Simulation summary

Ca2GeF8 (C2/m) (cell parameters taken from Sr2GeF8) was studied in r²SCAN, where its mean electron effective mass equals 0.71 electron masses.

C2HCl5 (Pnma) (at a pressure of 2 GPa) was studied in DFT-LDA (remark: doubtful), where its mean electron effective mass equals 2.46 electron masses.

PbBiAsO5 (P-1) was studied in r²SCAN, where its mean electron effective mass equals 0.63 electron masses.

Cs2Rb2KCuSb2 (R-3m) (ε_biax = -1% in the (10-10) plane) was studied in r²SCAN, where its mean electron effective mass equals 0.22 electron masses.

Within AM05, KAg3ZrSe2S2 (Cmm2) (+1% biaxial strain in the (001) plane) is found to have a mean electron effective mass of 0.31 electron masses.

wurtzite aluminum nitride (P63mc) was studied in GGA-PBEsol, where its mean electron effective mass equals 0.30 electron masses.

Within LAK, YGe2TaO8 (I-4m2) is found to have a mean electron effective mass of 1.87 electron masses.

Ga2BPAs2 (Imm2) was studied in GGA-PBEsol (remark: doubtful: the gap is so narrow that the bands may be inverted), where its mean electron effective mass equals 0.32 electron masses.

Within GGA-PBEsol, chalcopyrite CuAlS2 (I-42d) is found to have a mean electron effective mass of 0.20 electron masses. Experimentally, it has an electron mass of 0.12 m_e (single crystal, exciton reflectivity analysis).

Within rSCAN, La2Se2HF (P-6m2) is found to have a mean electron effective mass of 0.43 electron masses.

Within r²SCAN, SrLuF5 (C2/c) is found to have a mean electron effective mass of 0.61 electron masses.

Within N12, Sn3Se5Te (R3) is found to have a mean electron effective mass of 0.29 electron masses.